Calculations on NiPt3Si8 [Pm-3m] with r²SCAN yield a reflectance at 589 nm of 38.29 % and an extinction coefficient at 193 nm of 2.070.
With LDA, we obtain for HgMnF6 [C2/m] (remark: doubtful) a hole mass (harmonic mean over directions) of 3.709 m_e.
Calculations on Cd2BiPO6 [Cmc2_1] with LDA (remark: doubtful) yield a hole mass (harmonic mean over directions) of 2.486 m_e.
Calculations on Ga5AsSe4 [Immm] with HSE06 yield a density of states within about 0.2 eV of the Fermi level of 0.268 states/eV per atom.
Calculations on TaS2 [Fmm2] (initial space group Cmm2) with MN15-L yield a density of states within about 0.4 eV of the Fermi level of 0.612 states/eV per atom.
Calculations on ZnGeO3 [R-3c] with HSE06 yield a calculated band gap of 3.83 eV.
With PBEsol+D3, we obtain for CsLiGeF6 [P312] an elastic constant C33 of 59.75 GPa, an elastic constant C44 of 15.54 GPa, a Poisson's ratio (Hill average) of 0.331, a longitudinal speed of sound in a polycrystal of 3.698 km/s, a transverse speed of sound in a polycrystal of 1.860 km/s and an elastic Debye temperature of 246.1 K.
Calculations on In2Al2BP5 [Cm] (+2.4% biaxial strain parallel to (010)) with GGA-PBEsol yield a volume of 20.8 Å³ per atom.